Simulation summary

amorphous Al2O3 surface bearing 7.2 OH groups per nm², 1,3-diisopropylimidazol-2-ylidene adsorbed, 2.22 nm² cell by r2SCAN+rVV10 (remark: one patch of a glass that a learned potential made; the slab has a lower form) → shortest adsorbate–surface C–Al distance (C of the adsorbate, Al of the surface) 2.11 Å, total Bader charge of the adsorbed molecule 0.05 e